Calculated properties

We ran r²SCAN+rVV10 on In4AsP3 in P-43m and found that its average linear thermal expansion coefficient at 300 K is 4.6 ppm/°C, its linear thermal expansivity α averaged over the range 300–1000 K is 5.2 ppm/°C, its coefficient of thermal expansion at 300 K in the full quasiharmonic approximation is 4.7 ppm/°C, its Grüneisen parameter γ at 300 K is 0.64, its thermal pressure coefficient γ_V at 300 K is 0.93 MPa/K and its relative volume increase due to zero-point motion is 0.36 % of volume.

When Cr(SeO3)2 in P21/c is calculated with r²SCAN+U (remark: without LO-TO splitting), the highest phonon wavenumber at q = 0 (without LO–TO splitting) is 827 cm^-1.

We ran DFT-r2SCAN on Sr2ZnSi2O7 in P-421m and found that its second-order elastic constant C11 is 164 GPa, its second-order elastic constant C12 is 78.9 GPa, its second-order elastic constant C13 is 61.5 GPa, its second-order elastic constant C33 is 153 GPa, its second-order elastic constant C44 is 43.5 GPa and its second-order elastic constant C66 is 57.3 GPa.

We ran HSE06 + spin-orbit coupling on conduction electrons in CsMo3Se3 in P63/m and found that its Seebeck coefficient α for a doping density of 1e+18/cm³ at 900 K is -4 μV/K, its Seebeck coefficient α for a doping density of 1e+19/cm³ at 900 K is -4 μV/K, its Seebeck coefficient α for a doping density of 1e+20/cm³ at 900 K is -1 μV/K and its Seebeck coefficient α for a doping density of 1e+21/cm³ at 900 K is -35 μV/K.

We ran r²SCAN+U and HSE06 on Sr2V3O8 in C2/m and found that its frequency of the strongest IR mode is 550 cm^-1, its intensity of the strongest IR band is 2554 km/mol, its combined IR intensity of all vibrational modes is 14373 km/mol and its frequency of the highest polar LO mode is 838 cm^-1.

When Ta2Ni3S8 in Pbam is calculated with DFT-r2SCAN, the square root of the per-axis mean-square displacement (MSD) of Ni at 298 K is 0.081 Å, the square root of the per-axis mean-square displacement (MSD) of Ta at 298 K is 0.072 Å and the square root of the per-axis mean-square displacement (MSD) of S at 298 K is 0.083 Å.

When BiRuO4 in Pc is calculated with r²SCAN and PBEsol+U, the second-order elastic constant C11 is 172 GPa, the second-order elastic constant C12 is 108 GPa, the second-order elastic constant C13 is 86.5 GPa, the second-order elastic constant C22 is 214 GPa, the second-order elastic constant C23 is 126 GPa and the second-order elastic constant C33 is 287 GPa.

When electrons in MgAsS3 in C2/m is calculated with r²SCAN + spin-orbit coupling, the maximum PF/τ at 300 K is 14 ×10¹⁰ W/(m K² s), the maximum PF/τ at 600 K is 35 ×10¹⁰ W/(m K² s) and the maximum PF/τ at 900 K is 54 ×10¹⁰ W/(m K² s).

When K3O(NO2) in I4cm is calculated with DFT-r2SCAN, the static relative permittivity is 10.7.

When La2I5 in P21/m is calculated with r²SCAN+rVV10 and PBEsol, the frequency of the highest polar LO mode is 158 cm^-1.

We ran r²SCAN + spin-orbit coupling on Ag3GeF7 in Cm (remark: The undoped crystal's own electrons and holes change the coefficient by 10 μV/K or more up to 10¹⁹ per cm³ at 900 K, and the second set's often at heavier doping and lower temperature too. Those values hang on the gap, and on giving electrons and holes the same relaxation time. r2SCAN usually makes a gap too narrow. HSE06 gives these bands a gap of 2.51 eV; The holes are so heavy that they may hop rather than move in bands, which the calculation assumes) and found that its Seebeck coefficient α (undoped, direction of maximum σ, T = 900 K) is -510 μV/K, its thermopower S at 900 K (undoped, direction of second-highest electrical conductivity) is -681 μV/K and its Seebeck coefficient S of the undoped material at 900 K along the principal axis of lowest conductivity is -675 μV/K.

When In2TeO6 in Pnnm (absolute temperature 600 K) is calculated with DFT-r2SCAN, the median MFP of heat-carrying phonons is 37 nm, the median speed of heat-carrying phonons is 2.7 km/s and the median phonon lifetime (heat-carrying modes) is 11 ps.